DFT results

crystal  space group  case  functional  remark  energy of formation [eV]
Li2AgCl3  Immm  neutral Ag self-interstitial (Ag_i), 30-atom supercell, referenced to the pure elements  GGA-PBEsol  -  3.05
MgZn2O3  P6_3mc  neutral missing Mg atom (VMg), 48-atom supercell, referenced to the pure elements  BLYP  doubtful: it includes the strain energy of another functional's geometry  8.45